Simulation summary

With r2SCAN+rVV10, we obtain for tetragonal La$_3$Se$_2$S (space group I4/mmm, no. 139) a bulk modulus of 79 GPa.

With r2SCAN+rVV10, we obtain for C20H22N2O10 (space group P-1) an elastic constant (C44) of 8.7 GPa, an elastic constant (C55) of 9.0 GPa, an elastic constant (C66) of 19.7 GPa, an elastic constant (C14) of -0.1 GPa, an elastic constant (C15) of 1.6 GPa and an elastic constant (C16) of -14.9 GPa.

Calculations on tetragonal Zn$_2$Ni$_9$Hf (space group P4/mmm, no. 123) with r2SCAN yield an elastic constant (C11) of 265 GPa, an elastic constant (C12) of 153 GPa, an elastic constant (C13) of 167 GPa, an elastic constant (C33) of 246 GPa, an elastic constant (C44) of 128 GPa and an elastic constant (C66) of 115 GPa.

Calculations on rhombohedral Ga$_{27}$As$_{25}$N$_2$ (space group R3m, no. 160) with r2SCAN yield a mean Bader charge (Ga) of 0.82 e, a mean Bader charge (As) of -0.77 e and a mean Bader charge (N) of -1.49 e.

With r2SCAN, we obtain for cubic PtNiPuU (space group F$\bar{4}$3m, no. 216) a net moment of 0.00 μB per atom.

Calculations on orthorhombic GaZn$_3$Hf$_2$ (space group Pmm2, no. 25) with r2SCAN yield an electrons per atom (filled shells, Hf 5d) of 3.6, a band centre from the Fermi level (filled shells, Hf 5d) of -2.15 eV, an electrons per atom (filled shells, Zn 3d) of 9.9, a band centre from the Fermi level (filled shells, Zn 3d) of -7.48 eV, an electrons per atom (filled shells, Ga 4s) of 1.2 and a band centre from the Fermi level (filled shells, Ga 4s) of -7.28 eV.

With r2SCAN, we obtain for trigonal AlBa$_3$Sb$_2$O$_9$ (space group P$\bar{3}$m1, no. 164) a unscreened plasma energy of free electrons of 2.58 eV, a least unscreened plasma energy over polarisations of 1.19 eV, a lowest plasmon of 1.43 eV, an interband onset of 4.48 eV, a width of clear window above plasmon of 3.04 eV and a sunlight absorbed by an opaque piece of 73 %.

Calculations on rhombohedral TaTi$_3$C$_2$N$_2$ (space group R$\bar{3}$m, no. 166) with r2SCAN yield a resistivity times mean free path along worst axis of 8.48 ×10⁻¹⁶ Ω m².

With r2SCAN, we obtain for tetragonal ReTi$_2$B$_2$ (space group P4/mbm, no. 127) a mean interband ε2 from 800 to 2500 nm of 28.

Calculations on K3InBr6 (space group P21/c) with r2SCAN+rVV10 yield a volume of 33.4 Å³ per atom.

Calculations on tetragonal Zn$_4$Au$_8$Sc (space group I4/mmm, no. 139) with r2SCAN yield a permittivity at 633 nm (ε1) of -16 and a permittivity at 633 nm (ε2) of 16.

With r2SCAN+rVV10, we obtain for monoclinic Sb$_2$F$_7$ (space group P2$_1$/m, no. 11) a distance to the next valence band of 0.00 eV.